Simulation summary

Compound, Space group, Case, Theory, Remark, Result
D022 TaPd3, -, -, RPBE, not checked against measurements, "a-axis ρ₀λ figure of merit in the constant-mean-free-path approximation 14.0 ×10⁻¹⁶ Ω m²; resistivity–mean free path product for transport along c, constant-λ approximation 18.9 ×10⁻¹⁶ Ω m²; directionally averaged resistivity–mean free path product, constant-λ approximation 15.3 ×10⁻¹⁶ Ω m²"
LiPdGa2, "Fm-3m, no. 225", at the r2SCAN equilibrium geometry, r²SCAN+SOC, -, "ρ₀ × λ, isotropic constant electron mean free path 11.5 ×10⁻¹⁶ Ω m²"